DFT results

Zn2SnO4 [P4122], Sb on Zn's site, on the 4c site with 4 O neighbours at a mean 1.99 Å
functional: r2SCAN with HSE06 band edges
remark: an unsure finite-size correction; a charge may not be stable; such peaks were too low in GaN
emission peak if radiative (hole capture at charge +2): 0.70 eV

interstitial H in amorphous In-Ga-Zn oxide (In:Ga:Zn = 2:1:1), 171-atom sample no. 4, Fermi level at the conduction band minimum, against ½H2
functional: HISS
remark: a learned potential made the glass; the activation energy is too high, to judge by measurements
lowest formation energy plus long-range migration barrier (charge +1): 0.34 eV

vacancy of S beside a vacancy of S in free-standing monolayer PdS2 (pentagonal)
functional: rev-vdW-DF2
remark: not checked against measurements
formation energy when neutral (from α-S): 4.18 eV
formation energy when neutral (S-rich): 4.18 eV
formation energy when neutral (Pd-rich): 3.60 eV

alpha-quartz silicon dioxide, Mg–S defect pair (Mg_Si–S_O), in the q = +2 charge state
functional: r²SCAN
Bader charge of Si (one atom 4.6 Å from the defect's centre): 3.22 e

a free-standing (110) film of 10 cation layers cut from rock salt (Fm-3m) MgO, in-plane lattice relaxed, with areas as cut, bare
functional: LDA on r2SCAN+rVV10 geometries
remark: not checked against measurements
surface energy (mean of both faces): 2.37 J/m2
energy relative to the bulk rock salt (Fm-3m) phase: 367.4 meV per cation
magnitude of the difference between its faces' vacuum levels: 0.00 eV

(NH₂ + H)/Si(100)-(2×1) (one pair per dimer, all NH₂ on one side of the row), C atom (in C5H8O2; bonded to O and 2 C, and to Si of the surface) of reacted acetylacetone (enol) (inserted into a surface Si-Si bond), adsorbed at an areal density of 0.85/nm²
functional: HSE06 ΔSCF on r2SCAN+rVV10 geometries
remark: other products may be lower
core-level C 1s binding energy (from the vacuum level of the adsorbate-free surface, calibrated to one measured line): 290.35 eV

BaSnO₃ perovskite, (111) film, +2% epitaxial strain, R3̄c structure, pseudocubic cell with a ≤ b ≤ c
functional: PBEsol
remark: the same calculation in PBEsol on the r2SCAN+rVV10 structure missed its lab check; functionals give different space groups; the gap is narrow, which makes responses unsure
optical permittivity along a: 5.28
optical permittivity along b: 5.28
optical permittivity along c: 5.34

gaseous BMe
functional: PBE0-D3(BJ)
B-C distance (centre to ligand): 1.530 Å
intrinsic atomic orbital charge on the central B: 0.11 e
Bader charge on the central B: 0.74 e

SrZrO₃ perovskite, P21/m film in (001) orientation, strained -2% along both in-plane directions, a ≤ b in the pseudocubic basis
functional: PBEsol on r2SCAN+rVV10 geometries
remark: not checked against measurements
mean Born effective charge of Sr along a: 2.48 e
mean Born effective charge of Sr along b: 2.43 e
mean Born effective charge of Sr along c: 2.57 e
mean Born effective charge of Zr along a: 5.99 e
mean Born effective charge of Zr along b: 6.00 e
mean Born effective charge of Zr along c: 5.79 e

a-Si₃N₄ surface bearing 4.3 NH₂ groups and 4.3 NH groups per nm², reaction RuO4 → RuO4* (in which the surface's Si-N bond parts) at a full inhibitor layer of 1,2,4-triazole (bound by triazole + NH2* → C2H2N3* + NH3; 3.4 per nm²), less one molecule per cell,, in-plane cell area 1.16 nm², pressure of the gas 10 Pa
functional: transition-state theory on HSE06-D3(BJ)//r2SCAN+rVV10
remark: not checked against measurements; from a constrained structure, not a true saddle; its edge-sharing tetrahedra may be unusually reactive; one patch of a glass that a learned potential made; the slab has a lower form; with estimated vibrations
log10 of the rate constant of the reaction from the adsorbed state in s⁻¹ (250 °C): -15.8

amorphous phase of In-Ga-Zn-O with 1:1:2 cation stoichiometry, Zn atom (neighbours O at 1.95, 1.98 and 2.11 Å; nearest metal Zn at 2.73 Å; 2.84 Å from the defect) with the most spin in its sphere at an O vacancy holding one H (charge 0; as H on metal; the missing O was bonded to 1 Ga and 2 Zn; nearest metals Ga at 1.8 Å, Zn at 2.1 Å, Zn at 2.7 Å, Zn at 2.8 Å and Zn at 3.7 Å)
functional: r²SCAN
remark: a learned potential made the glass; it may ionize in a larger cell; this form is never the stable one in HSE06
net s spin on the atom (in its PAW sphere): 0.091 electrons
net p spin on the atom (in its PAW sphere): 0.050 electrons
net d spin on the atom (in its PAW sphere): -0.001 electrons

P6₃mc phase of ZnO with 1.39% of its zinc atoms replaced by antimony (5.9×10²⁰ cm⁻³), without spin-orbit coupling, r2SCAN cell size and shape kept as before doping, periodically spaced neutral dopants, local point group 3m
functional: TASK on r2SCAN geometries
remark: not checked against measurements; another form is close in energy, and other methods may prefer it
calculated mean energy of the impurity band in the gap (above the valence band edge): 0.66 eV
calculated bottom of the impurity band in the gap (above the valence band edge): 0.55 eV
calculated top of the impurity band in the gap (above the valence band edge): 0.68 eV
filling of the impurity band in the gap: 100 %
share on Sb of the impurity band in the gap: 25 %
share on Sb's neighbors of the impurity band in the gap: 54 %

near-interface nitrogen vacancy in the hBN/monolayer MoS₂ heterostructure, 5.1 Å into the h-BN from interface 2, at a site bonded to 3 B
functional: r2SCAN+rVV10
remark: one site in one model; shallow levels aren't counted
stable charge across the gap of monolayer MoS2: 1 e

AlN(101̄0) fully covered with Al–NH₂ and N–H groups (one adsorbate per top-layer Al or N), band of the Al-N stretch of NH2 bonded to Al (mixed with the motion of the slab's own bonds; the lower in wavenumber of 2 such; 2 modes per cell) at the reacting site before the step N-H* + MoO2Cl2 → N-MoO2Cl* + HCl, cell area 0.9 nm²
functional: rev-vdW-DF2
remark: not checked against measurements
infrared intensity (per cell, field normal to the surface): 0.9 km/mol

gas-phase dissociative ionization e⁻ + SnMe(SiH3) → SnMe⁺ + SiH3 + 2 e⁻
functional: r2SCAN-D4//ωB97X-D3(BJ)
remark: not checked against measurements
thermochemical threshold energy at 0 K: 8.92 eV

free-standing GeO₂(110) thin film (rutile, P42/mnm, 4 cation layers), cell: 2×1, cell area: 36 Å², H₂O uptake: 5 per face per cell
functional: PBEsol on r2SCAN+rVV10 geometries
remark: the same calculation in r2SCAN+rVV10 missed its lab check
surface energy (mean of both faces, relative to the crystal and free H2O at 0 K): -1.12 J/m2
energy change from the bare film (per H2O taken up, negative if favorable): -0.948 eV

CHC adsorbed on Si-terminated tetragonal WSi2(112)
functional: rev-vdW-DF2
net Bader charge on the adsorbate: -2.32 e
work function change on adsorption (one adsorbate per 1.24 nm²): -0.09 eV
highest harmonic wavenumber of the adsorbate: 3005 cm-1

fragmentation of an isolated Ru(O₂CH)₂ molecule into Ru(O₂CH)⁻ and O₂CH upon electron attachment
functional: ωB97M-V//ωB97X-D3(BJ)
remark: not checked against measurements
thermochemical threshold energy at 0 K: 3.54 eV

monoclinic hafnium dioxide, vacancy–H defect pair (V_Hf–Hᵢ), charge -1, atom: Hf with 6 O at 2.03 to 2.21 Å, 3.5 Å from the defect
functional: HSE06 ΔSCF on r2SCAN geometries
remark: such values missed their lab check, which had only other elements; the frozen core may make Hf's shifts 10 to 20% too large
core-level Hf 4f binding-energy shift (relative to the perfect crystal): -0.11 eV

O-site vacancy in an amorphous InGaZnO₄ model cooled at 270 K/ps, site-averaged, N = 3, O-site neighbors: 2 In, 1 Ga, 1 Zn
functional: HSE06
remark: a learned potential made the glass; probably too shallow; leaves out levels buried in the valence band; some of its traps are shallow in r2SCAN, and may ionise in a larger cell
filled Kohn-Sham defect level relative to the conduction band minimum (charge 0): -1.14 eV

gas-phase ion-pair formation e⁻ + AlMe(hfac) → Al(hfac)⁻ + CH3⁺ + e⁻, hfac: hexafluoroacetylacetonato
functional: B2GP-PLYP-D3(BJ)//ωB97X-D3(BJ)
remark: not checked against measurements
thermochemical threshold energy at 0 K: 10.54 eV

bixbyite In2O3 [Ia-3], Ag on In's site, C2-symmetric In site, neutral
functional: r²SCAN
distance from Ag to O (the 2 nearest O): 2.01 Å
stretching force constant between Ag and O (the 2 nearest O): 11.1 eV/Å²
distance from Ag to O (the 3rd to 4th nearest O): 2.13 Å
stretching force constant between Ag and O (the 3rd to 4th nearest O): 4.7 eV/Å²
distance from Ag to O (the 5th to 6th nearest O): 2.53 Å
stretching force constant between Ag and O (the 5th to 6th nearest O): 0.7 eV/Å²

the hcp Ru(0001) / about 5 Å of melt-quenched TaN / hcp Ru(0001) junction, the lowest in energy of 3 small samples, listed from the bottom up, close-packed rows parallel
functional: r²SCAN
remark: a learned potential made the glass
mean Bader charge of the interlayer's N atoms: -1.60 e
mean Bader charge of the interlayer's Ta atoms: 1.89 e

In-Ga-O in the amorphous phase (In:Ga at. ratio 1:5), Ga atom (bonded to 4 O; 3.54 Å from the defect) at an O vacancy holding two H (charge +2; as one H on metal and a hydroxyl; the missing O was bonded to 3 Ga; nearest metals Ga at 2.0 Å, Ga at 2.2 Å, Ga at 2.6 Å, Ga at 3.2 Å and Ga at 3.4 Å)
functional: HSE06 on r2SCAN geometries
remark: such values missed their lab check; a learned potential made the glass
quadrupole coupling C_Q of ⁷¹Ga: 14.6 MHz

YF3(010), reaction Y(NMe2)3* → Y vacancy + Y(NMe2)3(g) at a top Y atom (originally bonded to 8 F), 1.66 nm² cell
functional: ωB97M-V//r2SCAN+rVV10
remark: not checked against measurements; a state may be metastable
desorption energy of the etch product: 4.71 eV

4H-carborundum, Al replacing C, 4H, C(h) site, charge state +1, 2 unpaired electrons
functional: r2SCAN + T-matrix
remark: not checked against measurements; the defect's scattering is probably a little low; a weak resonance can come from the cell's size; leaves out scattering by the defect's spin or reorientation
resonant phonon-scattering frequency: 4.9 THz

Bi3 cluster on W(110), most stable isomer not lying flat on the surface
functional: r2SCAN+rVV10
shortest Bi-Bi distance within the cluster: 2.89 Å
shortest distance to a surface W atom: 2.72 Å
net Bader charge on the cluster: -0.32 e
net Hirshfeld spin moment on the cluster: 0.0 μB
adhesion energy against the free cluster frozen in this shape (positive if bound): 5.92 eV

surface step CH₂NH(ads) → CH₂(ads) + NH(ads) on CsCl-structured RuSi(110) with mixed Ru/Si termination
functional: harmonic transition-state theory on r2SCAN+rVV10//rev-vdW-DF2
remark: the same calculation in rev-vdW-DF2 missed its lab check on barriers
log10 of the forward rate constant in s⁻¹ (200 °C): -1.1
log10 of the forward rate constant in s⁻¹ (300 °C): 1.5
log10 of the forward rate constant in s⁻¹ (400 °C): 3.3
log10 of the backward rate constant in s⁻¹ (300 °C, per site at unit coverages): -0.6
log10 of the reaction probability per collision from the gas (300 °C): -4.9

amorphous In-Zn oxide (In:Zn = 1:3), Zn atom (bonded to 4 O; 3.27 Å from the defect) at interstitial H (charge -1; as H on metal; nearest metals Zn at 1.6 Å, Zn at 1.7 Å, In at 2.7 Å, Zn at 2.7 Å and In at 2.8 Å)
functional: HSE06 on r2SCAN geometries
remark: such values missed their lab check; a learned potential made the glass; usually not the lowest form at this charge
quadrupole coupling C_Q of ⁶⁷Zn: 35.4 MHz

Cu (111), bare, RuO4 adsorbed on a full inhibitor layer of butanethiol (bound by BuSH → C4H9S* + ½ H2; 6.1 per nm²), less one molecule per cell,, 1.48 nm² supercell
functional: rev-vdW-DF2//r2SCAN+rVV10
remark: not checked against measurements; its electronic state is in doubt
molecular adsorption energy (negative if bound): -2.38 eV

the reaction CH3CH2CH2CH* → CH3CH2CH2C* + H* on Al/Ir-terminated IrAl(110)
functional: harmonic transition-state theory on RPBE//rev-vdW-DF2
log10 of the forward rate constant in s⁻¹ (200 °C): 8.1
log10 of the forward rate constant in s⁻¹ (300 °C): 9.0
log10 of the forward rate constant in s⁻¹ (400 °C): 9.7
log10 of the backward rate constant in s⁻¹ (300 °C, per site at unit coverages): 2.6

gaseous Ru(allyl)2, name: bis(allyl)ruthenium
functional: r2SCAN-D4//ωB97X-D3(BJ)
remark: a ground state's spin is unsure
electronic energy of the triplet relative to the singlet: 0.06 eV